Simulation summary

We ran r2SCAN+rVV10//rev-vdW-DF2 on an adlayer of atomic Cl on Si/Ti-terminated Ti5Si3(0001) (1.44 nm² cell) (remark: not checked against measurements; run without spin, with rev-vdW-DF2's change with spin added) and found that its integral formation energy per adsorbate at 4.2 nm⁻², referred to gaseous Cl2 is -3.10 eV, its integral formation energy per adsorbate at 5.6 nm⁻², referred to gaseous Cl2 is -2.83 eV, its integral formation energy per adsorbate at 6.9 nm⁻², referred to gaseous Cl2 is -2.64 eV and its integral formation energy per adsorbate at 8.3 nm⁻², referred to gaseous Cl2 is -2.47 eV. When H-adatom-covered HfSi(210) (Si-terminated, axes b < c < a) (supercell area of 1.07 nm²) is calculated with rev-vdW-DF2 (remark: not checked against measurements), the integral formation energy per adsorbate at 0.9 nm⁻², referred to gaseous H2 is -0.23 eV, the integral formation energy per adsorbate at 3.7 nm⁻², referred to gaseous H2 is -0.23 eV, the integral formation energy per adsorbate at 5.6 nm⁻², referred to gaseous H2 is -0.23 eV, the integral formation energy per adsorbate at 7.5 nm⁻², referred to gaseous H2 is -0.21 eV, the integral formation energy per adsorbate at 13.1 nm⁻², referred to gaseous H2 is -0.17 eV and the integral formation energy per adsorbate at 15.0 nm⁻², referred to gaseous H2 is -0.16 eV. We ran optB88-vdW//rev-vdW-DF2 on SiH-covered Co/Si-terminated CoSi(100) (supercell area of 1.17 nm²) (remark: not checked against measurements; a forced packing, past saturation) and found that its adlayer formation energy per adsorbate at 15.4/nm², with gaseous SiH4 and H2 as reference states is 0.03 eV. When HCOO adlayer on the Mo(111) surface (supercell area of 1.2 nm²) is calculated with RPBE//rev-vdW-DF2 (remark: the surface itself rearranges; at best metastable in rev-vdW-DF2; a forced packing, past saturation), the integral formation energy per adsorbate at 13.3 nm⁻² coverage, vs. H2O(g), CH4(g) and H2(g) is 2.73 eV. We ran r2SCAN+rVV10//rev-vdW-DF2 on an adlayer of N(CH3)2 on Si-terminated TaSi2(10-12) (1.53 nm² cell) (remark: not checked against measurements; the surface itself rearranges; a forced packing, past saturation; may be far too high, as forms that rebuild the surface were set aside) and found that its integral formation energy per adsorbate at 7.9 nm⁻² coverage, vs. CH4(g), NH3(g) and H2(g) is 2.74 eV. When an adlayer of OH on Sc/Si-terminated ScSi(010) (axes c < a < b) (1.16 nm² cell) is calculated with r2SCAN+rVV10//rev-vdW-DF2 (remark: not checked against measurements; lies above a mixture of thinner and denser layers in rev-vdW-DF2), the adlayer formation energy per adsorbate at 5.2/nm², with gaseous H2O and H2 as reference states is -1.77 eV. We ran RPBE//rev-vdW-DF2 on an adlayer of atomic Mo on Mo/Si-terminated tetragonal MoSi2(110) (1.25 nm² cell) (remark: not checked against measurements; lies above a mixture of thinner and denser layers in rev-vdW-DF2) and found that its E_f per adsorbate at 3.2 nm⁻² (average, referenced to bulk Mo) is 1.19 eV, its E_f per adsorbate at 5.6 nm⁻² (average, referenced to bulk Mo) is 1.10 eV, its E_f per adsorbate at 7.2 nm⁻² (average, referenced to bulk Mo) is 0.98 eV, its E_f per adsorbate at 8.8 nm⁻² (average, referenced to bulk Mo) is 0.96 eV, its E_f per adsorbate at 11.2 nm⁻² (average, referenced to bulk Mo) is 0.82 eV and its E_f per adsorbate at 12.8 nm⁻² (average, referenced to bulk Mo) is 0.77 eV. We ran optB88-vdW//rev-vdW-DF2 on NH adlayer on the Rh(111) surface (supercell area of 1.01 nm²) and found that its adlayer formation energy per adsorbate at 15.9/nm², with gaseous NH3 and H2 as reference states is 0.95 eV. We ran rev-vdW-DF2 on CHC adlayer on the Pt(111) surface (supercell area of 1.29 nm²) (remark: the surface itself rearranges; at best metastable in rev-vdW-DF2; may be far too high, as forms that rebuild the surface were set aside) and found that its adlayer formation energy per adsorbate at 7.0/nm², with gaseous CH4 and H2 as reference states is 3.42 eV and its adlayer formation energy per adsorbate at 7.8/nm², with gaseous CH4 and H2 as reference states is 3.71 eV. When NH-covered Al-terminated θ-CuAl2(001) (supercell area of 1.46 nm²) is calculated with optB88-vdW//rev-vdW-DF2 (remark: not checked against measurements), the adlayer formation energy per adsorbate at 0.7/nm², with gaseous NH3 and H2 as reference states is -1.46 eV, the adlayer formation energy per adsorbate at 2.7/nm², with gaseous NH3 and H2 as reference states is -1.62 eV and the adlayer formation energy per adsorbate at 5.5/nm², with gaseous NH3 and H2 as reference states is -1.64 eV. We ran RPBE//rev-vdW-DF2 on SiCl-covered Ni/Si-terminated NiSi(111) (supercell area of 1.16 nm²) (remark: not checked against measurements; at best metastable in rev-vdW-DF2) and found that its integral formation energy per adsorbate at 10.4 nm⁻² coverage, vs. SiH4(g), HCl(g) and H2(g) is -0.20 eV. We ran optB88-vdW//rev-vdW-DF2 on N adlayer on the Ir(211) surface (supercell area of 1.09 nm²) (remark: the surface itself rearranges; at best metastable in rev-vdW-DF2) and found that its integral formation energy per adsorbate at 19.2 nm⁻², referred to gaseous N2 is 0.93 eV. When a C5H5 overlayer on Si-terminated CoSi2(111) (supercell area of 1.49 nm²) is calculated with RPBE//rev-vdW-DF2 (remark: not checked against measurements; a forced packing, past saturation), the adlayer formation energy per adsorbate at 6.1/nm², with gaseous CH4 and H2 as reference states is 8.27 eV. When adsorbed SiH3 on Si-terminated IrSi(011), with lattice axes ordered b < a < c (supercell area of 1.57 nm²) is calculated with RPBE//rev-vdW-DF2 (remark: not checked against measurements; at best metastable in rev-vdW-DF2), the adlayer formation energy per adsorbate at 0.6/nm², with gaseous SiH4 and H2 as reference states is -0.91 eV, the adlayer formation energy per adsorbate at 5.7/nm², with gaseous SiH4 and H2 as reference states is -0.52 eV and the adlayer formation energy per adsorbate at 6.4/nm², with gaseous SiH4 and H2 as reference states is -0.40 eV. We ran rev-vdW-DF2 on an adlayer of CHC on Si-terminated TiSi(210) (axes b < c < a) (0.97 nm² cell) (remark: not checked against measurements; the surface itself rearranges; at best metastable in rev-vdW-DF2) and found that its adlayer formation energy per adsorbate at 10.3/nm², with gaseous CH4 and H2 as reference states is 3.64 eV. We ran RPBE//rev-vdW-DF2 on an adlayer of atomic Ni on Al/Ni-terminated NiAl(110) (0.94 nm² cell) (remark: not checked against measurements; may include the slab's own magnetism; the program warned about an electronic state) and found that its E_f per adsorbate at 22.4 nm⁻² (average, referenced to bulk Ni) is 0.28 eV. We ran r2SCAN+rVV10//rev-vdW-DF2 on an adlayer of atomic Br on W(110) (1.14 nm² cell) and found that its integral formation energy per adsorbate at 0.9 nm⁻², referred to gaseous Br2 is -2.95 eV, its integral formation energy per adsorbate at 2.6 nm⁻², referred to gaseous Br2 is -2.96 eV, its integral formation energy per adsorbate at 3.5 nm⁻², referred to gaseous Br2 is -2.97 eV, its integral formation energy per adsorbate at 5.3 nm⁻², referred to gaseous Br2 is -2.88 eV, its integral formation energy per adsorbate at 7.0 nm⁻², referred to gaseous Br2 is -2.71 eV and its integral formation energy per adsorbate at 7.9 nm⁻², referred to gaseous Br2 is -2.58 eV. When C adlayer on the Ni(111) surface (supercell area of 0.85 nm²) is calculated with r2SCAN+rVV10//rev-vdW-DF2 (remark: not checked against measurements; the surface itself rearranges), the adlayer formation energy per adsorbate at 9.4/nm², with gaseous CH4 and H2 as reference states is 1.90 eV. We ran r2SCAN+rVV10//rev-vdW-DF2 on an adlayer of CH3O on Si-terminated TiSi2(111) in the C54 phase (supercell area of 1.36 nm²) (remark: not checked against measurements; the surface itself rearranges; may be far too high, as forms that rebuild the surface were set aside) and found that its integral formation energy per adsorbate at 11.7 nm⁻² coverage, vs. CH4(g), H2O(g) and H2(g) is 0.40 eV. When CHC-covered Al/Ru-terminated RuAl(110) (supercell area of 1.01 nm²) is calculated with optB88-vdW//rev-vdW-DF2 (remark: not checked against measurements), the adlayer formation energy per adsorbate at 1.0/nm², with gaseous CH4 and H2 as reference states is 2.33 eV, the adlayer formation energy per adsorbate at 2.0/nm², with gaseous CH4 and H2 as reference states is 2.27 eV, the adlayer formation energy per adsorbate at 3.0/nm², with gaseous CH4 and H2 as reference states is 2.29 eV, the adlayer formation energy per adsorbate at 3.9/nm², with gaseous CH4 and H2 as reference states is 2.27 eV, the adlayer formation energy per adsorbate at 4.9/nm², with gaseous CH4 and H2 as reference states is 2.47 eV and the adlayer formation energy per adsorbate at 5.9/nm², with gaseous CH4 and H2 as reference states is 2.57 eV. When an adlayer of Cp on Si-terminated tetragonal WSi2(112) (supercell area of 1.66 nm²) is calculated with optB88-vdW//rev-vdW-DF2 (remark: not checked against measurements; the surface itself rearranges; at best metastable in rev-vdW-DF2; a forced packing, past saturation), the adlayer formation energy per adsorbate at 5.4/nm², with gaseous CH4 and H2 as reference states is 5.76 eV. When SiCl adlayer on the Co(0001) surface (supercell area of 0.85 nm²) is calculated with r2SCAN+rVV10//rev-vdW-DF2 (remark: not checked against measurements; at best metastable in rev-vdW-DF2; a forced packing, past saturation; its magnetic state may differ from rev-vdW-DF2's), the integral formation energy per adsorbate at 11.8 nm⁻² coverage, vs. SiH4(g), HCl(g) and H2(g) is -1.28 eV and the integral formation energy per adsorbate at 12.9 nm⁻² coverage, vs. SiH4(g), HCl(g) and H2(g) is -0.90 eV. When atomic Cl overlayer on the Al-Co co-terminated (110) face of CoAl (supercell area of 0.91 nm²) is calculated with r2SCAN+rVV10//rev-vdW-DF2 (remark: not checked against measurements; the surface itself rearranges; at best metastable in rev-vdW-DF2; lies above a mixture of thinner and denser layers in rev-vdW-DF2; the energy of spin polarization is rev-vdW-DF2's; the slab's lower magnetic state isn't used), the integral formation energy per adsorbate at 12.1 nm⁻², referred to gaseous Cl2 is -1.71 eV. When oxygen adatom layer on the silicon-terminated NiSi2(111) surface (supercell area of 1.15 nm²) is calculated with r2SCAN+rVV10//rev-vdW-DF2 (remark: not checked against measurements), the integral formation energy per adsorbate at 0.9 nm⁻², referred to gaseous O2 is -2.50 eV.